Crystal  Symmetry  Theory  Result
Y₄Cu₅Zn₃  Pm, monoclinic  DFT (r2SCAN)  density of states at the Fermi energy 0.64 per eV per atom
Y₂Au₃Al₄Sn  P4̄m2, tetragonal  DFT (r2SCAN)  elastic shear modulus 36.2 GPa; modulus of elasticity 97.1 GPa; Poisson's coefficient ν 0.34; mass density 8.22 g/cm³; incompressibility K 102 GPa; Ranganathan–Ostoja-Starzewski anisotropy index 0.31